Calculated properties

CuN3C3H4Cl (P-1, triclinic), neutral native Cu interstitial (Cu_i), supercell of 24 atoms; r²SCAN0; computed energy of the lowest unoccupied state relative to the highest occupied state: 2.296 eV; M_tot per cell: 1 μ_B; highest spin moment of any atom: 0.291 μ_B
AuAsTe (Pca21), neutral Au-on-As antisite, 24-atom cell; HSE06+D3(BJ); computed energy of the lowest unoccupied state relative to the highest occupied state: 0.000 eV
In7P2Sb5 (P1, triclinic), neutral missing P atom (VP) (site 1 of 2), supercell of 28 atoms; vdW-DF3-opt1; computed energy of the lowest unoccupied state relative to the highest occupied state: 0.000 eV
AgSnInSe3 (Cmcm, orthorhombic), Cu at the Sn position (CuSn), 1 of 6 replaced; PBEsol; computed energy of the lowest unoccupied state relative to the highest occupied state: 0.000 eV
Ga4Al3N5P2 (Cm, monoclinic), Hg at the Ga position (HgGa) (site 3 of 4), 1 of 8 replaced; HSE06; computed energy of the lowest unoccupied state relative to the highest occupied state: 0.000 eV
YSc7N8 (Pmmm, orthorhombic), Ti at the Sc position (TiSc) (site 3 of 4), 1 of 14 replaced; rev-vdW-DF2; computed energy of the lowest unoccupied state relative to the highest occupied state: 0.000 eV
In2Ga3Al2N7 (Cm, monoclinic), C at the N position (CN) (next to 3 Al and 1 Ga), 1 of 21 replaced; HSE06; computed energy of the lowest unoccupied state relative to the highest occupied state: 1.112 eV; M_tot per cell: 1 μ_B; highest spin moment of any atom: 0.461 μ_B
Sb4Te3 (R-3m, rhombohedral), Se at the Te position (SeTe) (3-fold site), 1 of 12 replaced; HISS; computed energy of the lowest unoccupied state relative to the highest occupied state: 0.023 eV
Zr2Sn3S7Se3 (P1, triclinic), Nb at the Zr position (NbZr) (next to 6 S), 1 of 4 replaced; HSE06+D3(BJ); computed energy of the lowest unoccupied state relative to the highest occupied state: 0.796 eV; M_tot per cell: 1 μ_B; highest spin moment of any atom: 0.524 μ_B
FeSi-type RuSi (P213), Cd substituting for Si, 1 in 16; r2SCAN; computed energy of the lowest unoccupied state relative to the highest occupied state: 0.000 eV
In4NAs3 (P-4m2, tetragonal); r²SCAN+rVV10; computed energy of the lowest unoccupied state relative to the highest occupied state: 0.000 eV
double perovskite Ca2NiWO6, Pt at the Ni position (PtNi), 1 of 4 replaced; optPBE-vdW; computed energy of the lowest unoccupied state relative to the highest occupied state: 0.000 eV
Hg7ZnTe8 (Amm2, orthorhombic); BEEF-vdW; computed energy of the lowest unoccupied state relative to the highest occupied state: 0.000 eV
CuPN2 (I-42d, tetragonal), W at the Cu position (WCu), 1 of 8 replaced; r²SCAN+D3(BJ); computed energy of the lowest unoccupied state relative to the highest occupied state: 0.000 eV
GeSi2 (P21/m, monoclinic), neutral missing Si atom (VSi) (site 3 of 4), supercell of 48 atoms; TM; computed energy of the lowest unoccupied state relative to the highest occupied state: 0.000 eV
Ir3In7 (Im-3m); r²SCAN+rVV10; computed energy of the lowest unoccupied state relative to the highest occupied state: 0.000 eV